Computed values

| crystal | symmetry | system | functional | remark | result |
|---|---|---|---|---|---|
| GeH2(OH)-TeGeH3 + H2O2 reaction in water (Ge–Te bond oxidation, cluster model of GeTe) | - | extra explicit H2O: 3, etchant: 1 mol/L, reaction type: multistep oxidation | LC-ωPBE-D3(BJ)/SMD//B3LYP-D4 | this method missed its lab check; the change with temperature is unreliable; B3LYP-D4 and ωB97M-V disagree, so the saddle may be misplaced | log10 k (Eyring, per bond, k in s⁻¹, 80 °C, 1 M etchant) -9.7 |
| amorphous InGaZnO4 cooled from the melt at 3 K/ps | - | In atom (bonded to 5 O; 3.94 Å from the defect) at interstitial H (charge -1; as H on metal; nearest metals Zn at 1.5 Å, Ga at 2.5 Å, Ga at 2.7 Å, In at 2.9 Å and Ga at 3.0 Å) | LAK on r2SCAN geometries | such values missed their lab check, which had only other elements; a learned potential made the glass; usually not the lowest form at this charge; includes a lasting rearrangement of the glass | ¹¹⁵In nuclear quadrupole coupling constant (C_Q) 262 MHz |
| one Sr atom on freestanding single-layer h-BN with an isolated B monovacancy | - | at the highest point of the minimum-energy path through the sheet | r2SCAN+rVV10 | - | energy cost of deforming the sheet 2.75 eV |
| SiO2 on Si(001) | - | O atom (bonded to 2 Si at 1.61 to 1.62 Å with an angle of 131°; 3.4 Å from the defect's centre; 1.4 Å into the amorphous SiO2 from the interface) at a Si dangling bond (backed by three Si, a model of the Pb1 centre) (charge 0; spin moment 1 μB; 0.7 Å into the Si from the interface) in a stack | HSE06 ΔSCF | atoms' shifts narrowly missed their lab check; one small model of the interface; the mean of any spin-split line | O 1s BE shift vs. the same atom without the defect -0.02 eV |
| amorphous Ga2O3 | - | O atom (neighbours Ga at 1.86 Å (which has 4 O), Ga at 1.88 Å (5 O), Ga at 2.00 Å (6 O); H at 2.19 Å; 2.19 Å from the defect) at an O vacancy holding two H (charge 0; as two H on metals; the missing O was bonded to 4 Ga; nearest metals Ga at 1.8 Å, Ga at 2.1 Å, Ga at 2.2 Å, Ga at 2.3 Å and Ga at 3.2 Å) | DFT-r2SCAN | such values missed their lab check; a learned potential made the glass | oxygen-17 quadrupolar coupling C_Q 5.13 MHz; asymmetry parameter of the nuclear quadrupole interaction 0.42 |
| polar orthorhombic (Pca21) HfO2 with Al on 6.25% of the cation sites and compensating vacancies on 1.56% of the O sites | - | (001) film at -3% biaxial strain, one quasi-random Hf30Al2O63 cell, single domain, axis 1 the long one and 3 along the polarization as counted from fluorite | DFT-PBEsol | not checked against measurements | piezoelectric coefficient e33 0.05 C m⁻²; piezoelectric coefficient e31 0.18 C m⁻²; piezoelectric coefficient e32 -1.50 C m⁻²; piezoelectric coefficient e15 0.21 C m⁻²; piezoelectric coefficient e24 1.10 C m⁻² |
| Al2O3 | R-3c | corundum-type structure, in tension along [0001], other stresses relaxed | DFT-r2SCAN | - | true stress at 1% elongation 4.62 GPa; true stress at 2.5% elongation 11.5 GPa; true stress at 5% elongation 22.5 GPa; true stress at 7.5% elongation 33.1 GPa; true stress at 10% elongation 43.1 GPa; true stress at 12.5% elongation 52.3 GPa |
| isolated neutral Cr–Pd atom pair | - | lowest-energy electronic solution found, vs. two non-interacting atoms | scalar-relativistic Hartree-Fock | not checked against measurements | V(r = 0.6 Å) 1004.7 eV; V(r = 0.7 Å) 551.7 eV; V(r = 0.8 Å) 317.1 eV; V(r = 0.9 Å) 190.8 eV; V(r = 1 Å) 118.6 eV; V(r = 1.1 Å) 75.45 eV |
| In-Ga-Zn oxide (amorphous, 1:2:1 metal atomic ratio) | - | O atom (bonded to 1 In, 2 Ga and 1 Zn; 3.13 Å from the defect) at an O vacancy (charge 0; the missing O was bonded to 1 In, 2 Ga and 1 Zn; nearest metals Ga at 1.6 Å, In at 1.7 Å, Ga at 2.5 Å, Zn at 2.6 Å and In at 3.8 Å) | DFT-r2SCAN | not checked against measurements; a learned potential made the glass; with the core hole its sign may differ | initial-state ΔBE(O 1s) vs. the O mean in the defect-free film 0.27 eV; O 1s binding energy shift in the initial-state approximation, relative to the same atom without the defect 0.04 eV |
| gas-phase dissociation RuCpMe(CO)2 → RuMe(CO)2 + Cp | - | - | PBE0-D3(BJ)//ωB97X-D3(BJ) | not checked against measurements | bond strength (BDE, 0 K) 4.10 eV |
| In-Ga-Zn oxide (amorphous, 5:1:3 metal atomic ratio) | - | Zn atom (neighbours O at 1.86, 1.88 and 2.05 Å; nearest metal Zn at 2.95 Å; 2.16 Å from the defect) at an O vacancy (charge +1; the missing O was bonded to 1 Ga and 2 Zn; nearest metals Ga at 1.8 Å, Zn at 2.0 Å, Zn at 2.2 Å, In at 2.9 Å and Ga at 3.4 Å) | HSE06 on r2SCAN geometries | not checked against measurements; a learned potential made the glass; the isotropic part lacks core polarization; this form is never the stable one in HSE06 | isotropic ⁶⁷Zn hyperfine coupling constant 17.5 MHz; smallest-magnitude principal value of the ⁶⁷Zn hyperfine tensor 13.4 MHz; ⁶⁷Zn hyperfine principal value (intermediate in magnitude) 16.3 MHz; zinc-67 principal hyperfine parameter A of largest magnitude 22.7 MHz |
| SiI3N(C(CH3)(NCH(CH3)2))(CH(CH3)2) adsorbed on Ni-terminated δ-Ni2Si(100) (axes b < a < c) | - | - | RPBE//rev-vdW-DF2 | the same calculation in rev-vdW-DF2 missed its lab check; a lower, chelated state may have been missed | surface binding energy of the adsorbate, E_b (negative if bound) 0.58 eV; ΔE_form against gas-phase CH4, NH3, SiH4, HI and H2 7.09 eV |
| clean Mo(110) | - | reaction W(CO)5* → W(CO)4* + CO* (further dissociation; following W(CO)6 → W(CO)5* + CO*; the grafted W is bonded to four Mo of the surface), 1.12 nm² supercell | RPBE//r2SCAN+rVV10 | not checked against measurements; the products lie above the transition state | activation barrier relative to an intermediate 0.30 eV; effective energy barrier (largest climb from any state to any later state on the path) 0.47 eV |
| α-quartz SiO2 | P3221 | S on O's site next to a vacancy of Si, charge -2, atom: Si with 4 O at 1.64 to 1.90 Å and 1 S at 2.13 Å, 1.8 Å from the defect | DFT-r2SCAN | - | ground-state Bader charge of Si 3.13 e; Si Bader charge variation ΔQ with respect to the perfect lattice -0.10 e |
| gaseous H2O2 | - | name: hydrogen peroxide | PBE0-D3(BJ)//ωB97X-D3(BJ) | not checked against measurements | EA (adiabatic, to the rearranged anion) 1.16 eV; VDE of the rearranged anion 2.93 eV |
| freestanding HfO2 membrane with (111) faces and 5 cation layers, derived from the monoclinic P21/c polymorph | - | 2-by-1 cell, both faces clean | r2SCAN+rVV10 | not checked against measurements | surface stress along the 14.52 Å cell edge (tensile positive) 4.85 N/m; surface stress τ transverse to the 14.52 Å unit-cell edge (τ > 0 tensile) 2.10 N/m; magnitude of the shear component of the surface stress along the 14.52 Å axis 1.45 N/m |
| amorphous In-Zn-O with In:Zn = 1:2 | - | Zn atom (neighbours O at 1.95, 1.98 and 1.99 Å; nearest metal Zn at 2.65 Å; 2.04 Å from the defect) at an O vacancy holding one H (charge 0; as H on metal; the missing O was bonded to 1 In and 3 Zn; nearest metals Zn at 2.0 Å, Zn at 2.2 Å, Zn at 2.3 Å, In at 2.4 Å and Zn at 2.7 Å) | HSE06 on r2SCAN geometries | a learned potential made the glass; it may ionize in a larger cell; this form is never the stable one in HSE06 | integrated s spin density within the atom's PAW sphere 0.057 electrons; p-projected spin density integrated over the atomic PAW sphere 0.056 electrons; on-site d spin population (PAW sphere) 0.010 electrons |
| Al(CH3)I2 adsorbed on Al-terminated Al3Ta(110) | - | - | detailed balance with unit sticking on optB88-vdW//rev-vdW-DF2 | the same calculation in rev-vdW-DF2 missed its lab check on binding energies | log₁₀ of the desorption rate coefficient in s⁻¹ at 200 °C -4.6; log₁₀ of the desorption rate coefficient in s⁻¹ at 300 °C -0.7; log₁₀ of the desorption rate coefficient in s⁻¹ at 400 °C 1.9 |
| In-Ga-Zn oxide (amorphous, 1:1:4 metal atomic ratio) | - | 13 non-hydroxyl O atoms (those within 4 Å of the defect) at interstitial H (charge +1; as a hydroxyl; nearest metals Ga at 2.5 Å, Zn at 2.5 Å, Zn at 2.5 Å, Zn at 2.6 Å and Zn at 2.9 Å) | DFT-r2SCAN | not checked against measurements; a learned potential made the glass; without the cell's charged background, about 0.2 eV higher per unit of positive charge | mean initial-state chemical shift in O 1s binding energy with respect to the same sites in the defect-free host 0.16 eV |
| an adatom of H on the Se face on free-standing monolayer WSSe (Janus 2H) | - | - | DFT-HSE06 | the same atoms are lower as another defect; such sites, shapes and spins missed their lab check | out-of-plane height of H above the monolayer's outer atomic plane in the 0 charge state 1.14 Å; Bader charge of the H atom in charge state 0 -0.08 e; net magnetic moment from spin at q = -1 0.0 μB; nearest-neighbor distance of the H atom (to Se) in the -1 charge state 1.65 Å; out-of-plane height of H above the monolayer's outer atomic plane in the -1 charge state 1.19 Å; Bader charge of the H atom in charge state -1 -0.21 e |
| half-Heusler MgCuSb | F-43m | r2SCAN structure | LAK | - | average Fermi velocity 6.56 ×10⁵ m/s |
| displacement of 2 H2O from [Cu(H2O)6]²⁺(aq) by C3H6NO2⁻(aq) to form [Cu(C3H6NO2)(H2O)4]⁺(aq) | - | ligand, in any protonation state: β-alaninate | PBE0-D3(BJ)/SMD//B3LYP-D4 with no outer waters | the same calculation in ωB97M-V/SMD missed its lab check; the method's mean absolute error on like measurements is 8.8 log units | base-10 logarithm of the binding constant K at 25 °C 20.0 |
| TiAl3 | I4/mmm | B bound to the Ti vacancy, B surrounded by 5 Al and 3 Ti, with matrix Al pushed off the lattice sites | DFT-r2SCAN | not checked against measurements; a site further from the vacancy may bind it more | binding energy E_b between the vacancy and the B interstitial (zero-point vibrations omitted, positive if binding is favourable) 0.09 eV; interstitial B–vacancy binding energy including zero-point energy (positive = attractive) 0.12 eV |
| unsupported AlN(100) film (NaCl structure, Fm-3m, 12 cation layers) | - | unpassivated | one-shot HSE06 on r2SCAN+rVV10 orbitals and geometries | not checked against measurements; the k-mesh can miss a band edge | energy from the valence band maximum to the vacuum level (average of both surfaces) 5.45 eV; electron affinity χ (two-surface average) 1.05 eV; calculated energy band gap (counting any surface states) 4.40 eV |
| bond scission in a free In(SH) molecule yielding In and SH | - | - | ωB97M-V//ωB97X-D3(BJ) | not checked against measurements | bond strength (BDE, 0 K) 3.19 eV |
| h-BN monolayer, free-standing, with a 21.8° tilt grain boundary of 5- and 7-membered rings with like-atom N-N bonds, and one W atom | - | - | rev-vdW-DF2 on r2SCAN+rVV10 geometries | the same calculation in r2SCAN+rVV10 missed its lab check; the highest hop lies on one face, not in the crossing | E_TS (through-sheet penetration, free atom = 0) -0.03 eV; transition-state energy for passing through the sheet, relative to an adatom on the pristine sheet 0.32 eV |
| tungstenite (WS2) | P6_3/mmc | Sb substituting for W | DFT-HSE06 | this method missed its lab check | ε(0/-1) − E_v 0.26 eV; E_c − ε(0/-1) 1.33 eV |
| loss of H⁻ on electron attachment to an isolated CH2FCH=CH2 molecule to leave neutral CHFCHCH2 | - | parent molecule: 3-fluoropropene | ωB97M-V//ωB97X-D3(BJ) | not checked against measurements | E_th (thermochemical, 0 K) 2.77 eV |
| aqueous cleavage of the Si-C bond of Si(OH)3-CH=CH2 (a cluster model of a low-k film, as made or after a plasma) by water | - | in neat water with 3 additional explicit waters, direct route without adduct formation | DLPNO-CCSD(T)/CBS//B3LYP-D4 plus ωB97M-V/SMD solvation | this method missed its lab check; a lower path may exist | ΔG‡(25 °C, largest rise from reactants or any earlier minimum) 178.8 kJ mol⁻¹; log10 of the Eyring rate constant per bond (s⁻¹) in pure water at 25 °C -18.5 |
| gas-phase dissociative electron attachment e⁻ + In(NHMe)3 → In(NHMe)2⁻ + NHMe | - | - | ωB97M-V//ωB97X-D3(BJ) | not checked against measurements | E_th (thermochemical, 0 K) 0.79 eV |
| bare Mo(110) surface relative to amorphous TiO2 with 4.1 OH nm⁻² | - | initial uptake of MoO2Cl2 after the inhibitor butanal (100 Pa; a full layer wherever it stays), 10 Pa precursor partial pressure | transition-state theory on optB88-vdW//r2SCAN+rVV10 (no better than guessing on published processes) | r2SCAN+rVV10 missed its lab check on sticking probabilities; first steps on ideal surfaces, not a film's selectivity; one patch of a glass that a learned potential made; the limits are for a further step that takes 1 s or no time; this approach missed its lab check on selectivity; uptake on Mo(110) is rough; uptake on TiO2 is rough | lower bound on log10 of the ratio of uptake rates, Mo(110) to TiO2, at 550 °C -10.9; upper limit of the common logarithm of the uptake rate on Mo(110) divided by that on TiO2, 550 °C -8.7 |
| aqueous conversion of [TiO(C3H2O4)(H2O)3] (distorted octahedral, singlet, ligand bound by 2 carboxyl O) to [Ti(C3H3O4)(OH)3(H2O)] (octahedral, singlet, ligand bound by 2 carboxyl O, protonated at carboxyl O) | - | balanced by liquid water; ligand, in any protonation state: malonate | PBE0-D3(BJ)/SMD//B3LYP-D4 with no outer waters | not checked against measurements | standard Gibbs energy change (ΔG°, 25 °C) 6.9 kJ mol⁻¹ |